| compound | space group | case | method | remark | result |
|---|---|---|---|---|---|
| zincblende ZnSe | - | interstitial magnesium (Mgᵢ) diffusion, doubly positive | HSE06 | - | migration energy (E_m) for three-dimensional transport 0.81 eV |
| inverse spinel Zn₂SnO₄ | Imma | vacancy-mediated zinc self-diffusion, ion charge: 2, path: the easiest | r²SCAN on a learned potential's paths | - | barrier height for migration 0.19 eV |
| GeO2 | P42/mnm | Ti migration by the vacancy mechanism, rutile, on Ge's site, paired with a vacancy of Ge, charge -4 | r2SCAN | - | [0 0 1] migration barrier 3.51 eV; energy of the highest-lying transition state in which the impurity atom moves 3.51 eV; upper bound for the barrier height of long-range 3-D migration 3.58 eV |
| BAs | F-43m | Ar migration by the interstitial mechanism, zinc-blende, charge 0 | HSE06 | - | migration energy (E_m) for three-dimensional transport 1.79 eV |
| GaN | - | Hf migration by the interstitial mechanism, wurtzite, charge +2 | r2SCAN | In r2SCAN a form with the displaced host atom further from the guest, or the host further rearranged, lies up to 0.1 eV below the lowest compact form; this method missed its lab check | barrier height for (0 0 1) in-plane migration 1.91 eV |
| zincblende ZnTe | - | interstitial tin (Snᵢ) diffusion, doubly positive | HSE06 | this method missed its lab check | migration energy barrier for 3D percolation 1.00 eV |
| zincblende BN | - | interstitial germanium (Geᵢ) diffusion, net charge 0 | r2SCAN | - | migration energy (E_m) for three-dimensional transport 6.01 eV |
| θ-Al₂O₃ | - | interstitial chlorine (Clᵢ) diffusion, singly positive | r2SCAN | this method missed its lab check | [0 1 0] migration barrier 0.24 eV |
| 3C-SiC | - | interstitial molybdenum (Moᵢ) diffusion, net charge 0 | RPA+ on HSE06's orbitals | this method missed its lab check | migration energy barrier for 3D percolation 2.67 eV |
| HfZrO4 | Pc | F migration by the interstitial mechanism, ordered ferroelectric, charge -1 | HSE06 | - | [0 0 1] migration barrier 0.83 eV |
| WSe2 | - | Mn migration by the interstitial mechanism, bulk 2H, charge +2, unpaired electrons: 5 | r2SCAN | this method missed its lab check | barrier height for (0 0 1) in-plane migration 0.80 eV |
| orthorhombic YF₃ | - | interstitial oxygen (Oᵢ) diffusion, net charge 0 | r2SCAN | - | migration energy (E_m) for three-dimensional transport 0.74 eV |
| ordered Mg₀.₅Zn₀.₅Se | P4̄m2 | interstitial magnesium (Mgᵢ) diffusion, ion charge: 2, path: the easiest | r²SCAN+rVV10 on a learned potential's paths | - | barrier height for migration 0.65 eV |
| rutile TiO₂ | - | interstitial boron (Bᵢ) diffusion, triply positive | RPA+ on r²SCAN's orbitals | this method missed its lab check | [0 0 1] migration barrier 0.71 eV |
| hcp Co | - | vacancy-mediated indium diffusion on the cobalt sublattice | r2SCAN | In r2SCAN this host's supercell distorts by itself, as its close-packed layers shift by about 0.02 Å into pairs, which gains about 0.3 eV | migration energy (E_m) for three-dimensional transport 1.07 eV; diffusivity activation energy E_A 2.38 eV |
| PrCo₄B | P6/mmm | vacancy-mediated cobalt self-diffusion, path: the easiest | r²SCAN on a learned potential's paths | - | barrier height for migration 1.35 eV |